Computed values

Crystal & Space group & experimental value & Functional & Remark & Result \\
\hline
Tb2Co3Si5 & Ibam & - & r²SCAN & 4f moments left out & slope of ln(magnetic moment) vs. ln(volume) 3.48; bulk modulus of elasticity 148 GPa \\
CrNi2Rh5 & I4/mmm & - & r²SCAN & - & width of the photon-energy range with hyperbolic dispersion 0.00 eV; avg. Im ε_inter for λ from 800 to 2500 nm 70 \\
RbAgBr6 & P-1 & - & r2SCAN+rVV10 & - & nearest-neighbour Br–Br distance 2.39 Å; Ag–Br nearest-neighbor distance 2.51 Å; Rb–Br nearest-neighbor distance 3.38 Å \\
C6H11I3N2 & P-1 & - & r2SCAN+rVV10 & - & C–H nearest-neighbor distance 1.08 Å; C–N nearest-neighbor distance 1.33 Å; H–I nearest-neighbor distance 2.92 Å; nearest-neighbour I–I distance 2.94 Å \\
Cu2PuI8 & C2/m & - & r2SCAN+U+rVV10 & - & electric field gradient V_zz at Cu 3.13 ×10²¹ V/m²; EFG asymmetry parameter η at the Cu site 0.86; magnitude of the Cu quadrupole coupling constant 16.6 MHz; highest Cu NQR frequency 9.29 MHz \\
Tl2TbTmS4 & P2/m & - & r2SCAN+rVV10 & - & volume per atom 25.4 Å^3/atom \\
BaAu2SnBi & P21/m & - & r2SCAN+rVV10 & - & reflectivity at 450 nm 52 %; reflectivity at 550 nm 50 %; reflectivity at 633 nm 50 %; reflectivity at 650 nm 50 % \\
C15H8F3NO2 & Cc & - & r2SCAN+rVV10 & - & C 2p PDOS per atom integrated over occupied states 2.6; barycentre of the filled part of the C 2p band referenced to the valence band edge E_v -4.73 eV; H 1s PDOS per atom integrated over occupied states 0.7; barycentre of the filled part of the H 1s band referenced to the valence band edge E_v -5.43 eV; O 2p PDOS per atom integrated over occupied states 4.6; barycentre of the filled part of the O 2p band referenced to the valence band edge E_v -3.02 eV \\
La2FeSi3 & Fmmm & - & r²SCAN & - & N(E_F) 0.30 per eV per atom \\
LaYSc2S4 & P2/m & - & r²SCAN & - & E_f -2.19 eV atom⁻¹ \\
LiSnF3 & R3m & - & r²SCAN & - & DOS effective mass m_d* of the conduction band 1.3 m₀; conduction-band effective DOS at 300 K 3.6e+19 per cm³; E_CB2 − E_CB1 2.69 eV; hole effective mass m_h* 2.3 m₀; m*_DOS,h 5.3 m₀; N_V (300 K) 3.1e+20 per cm³ \\
Y2Mg3Ni2 & C2/m & - & r²SCAN & - & average partial charge on yttrium by Bader partitioning 1.45 e; average partial charge on magnesium by Bader partitioning 0.72 e; average partial charge on nickel by Bader partitioning -2.53 e \\
NiRu2Ir6 & C2/m & - & r²SCAN & - & volume-specific absorption cross-section σ_abs/V of a small sphere in H₂O (400–700 nm) 6.7 μm²/μm³; volume-specific absorption cross-section σ_abs/V of a small sphere in H₂O (700–1350 nm) 1.7 μm²/μm³ \\
LaRh6Sn4 & P-6m2 & - & r²SCAN & - & electric field gradient V_zz at La -5.80 ×10²¹ V/m²; EFG asymmetry parameter η at the La site 0.00; magnitude of the La quadrupole coupling constant 28.9 MHz; highest La NQR frequency 6.19 MHz \\
Co3Ga2Ge2 & Immm & - & r²SCAN & - & slope of ln(magnetic moment) vs. ln(volume) 2.03; bulk modulus of elasticity 152 GPa \\
Zr6FeTe2 & P-62m & - & r2SCAN + SOC & - & magnetic anisotropy energy density 0.17 MJ/m³; MCA energy 0.21 meV per magnetic atom \\
C12H14Br2CdN2 & P21/c & - & r2SCAN+rVV10 & - & valence-band separation E_v1 − E_v2 0.00 eV \\
FeCl2 & C2/m & FeCl2 (R-3m): Debye temperature 210 K (effective value, from Fe-57 recoil-free fraction, Mössbauer Debye-Waller factor) & r2SCAN+U+rVV10 & - & B/G 2.61; longitudinal speed of sound 3.49 km/s; v_t 1.76 km/s; Debye velocity 1.97 km/s; Debye temperature θ_D 211 K; theoretical minimum κ_L 0.50 W/m·K \\
C4H10Cl2NOP & P21/c & - & r2SCAN+rVV10 shifted to the HSE06 gap & - & direct-transition absorption onset at α = 1 × 10⁴ cm⁻¹ 6.04 eV; computed absorption onset relative to the band gap 0.12 eV; direct-transition absorption onset at α = 10 × 10⁴ cm⁻¹ 6.24 eV; α_direct at λ = 589 nm 0.00 per μm; theoretical maximum power conversion efficiency of a 0.5 μm thick solar cell from direct absorption 0.0 % \\
ZrPd8Al2 & C2/m & - & r²SCAN & - & Drude plasma energy ħΩ_p 3.68 eV; root-mean-square Fermi velocity 4.29 ×10⁵ m/s; resistivity–mean free path product (ρλ) 16.9 ×10⁻¹⁶ Ω m²; minimum unscreened plasma frequency 3.25 eV; maximum plasma energy ħω_p 3.95 eV; product of bulk resistivity and mean free path (ρ_0λ) along the optimal axis 15.0 ×10⁻¹⁶ Ω m² \\
Hf3NbV8 & R3m & - & r²SCAN & - & density 8.85 g/cm³ \\
Sc2NiRh & Fm-3m & - & r²SCAN & - & CIELAB lightness L* 66; a* coordinate in CIELAB color space 14; CIELAB b* 7; CIE 1976 a,b chroma 15 \\
Rb2CeAcS4 & P2/m & - & r2SCAN+rVV10 & - & electron effective mass m_e* along the b direction 7.1 m₀; electron effective mass m_e* at 7° from a 13 m₀; m_e* (7° from c*) 46 m₀ \\
α-Ce2S3 & - & - & r²SCAN & - & Ce 5d PDOS per atom integrated over occupied states 1.7; Ce 4f PDOS per atom integrated over occupied states 1.1; E_F-referenced center of mass of the occupied Ce 4f partial DOS -0.53 eV; S 3p PDOS per atom integrated over occupied states 4.6; E_F-referenced center of mass of the occupied S 3p partial DOS -3.25 eV \\